{"compound": "YB6", "space_group": "Pm-3m", "method": "PBEsol", "electronic DOS in a window of about ±0.4 eV centered on the Fermi energy [states/eV per atom]": 0.124}